DFT (LDA) run on CuBiO2 [P21/m] (remark: doubtful: it includes the strain energy of another functional's geometry) finished: energy relative to the Pma2 structure = -214.4 meV/atom